Calculated properties

adsorbed Al(CH3)F on Mo(110) | rev-vdW-DF2 (remark: some starts fell apart, so it may be short-lived) | shortest interfacial Al–Mo bond, adsorbate Al to surface Mo 2.65 Å | shortest interfacial F–Mo bond, adsorbate F to surface Mo 2.24 Å | aluminum–carbon bond length in the adsorbate 1.96 Å | carbon–hydrogen bond length in the adsorbate 1.10 Å | aluminum–fluorine bond length in the adsorbate 1.78 Å